Compound, Symmetry, System, Functional, Shear modulus G at small strain [GPa]
TiO2, I41/amd, "anatase structure, in shear on (010) along [100], other stresses relaxed", DFT-r2SCAN, 65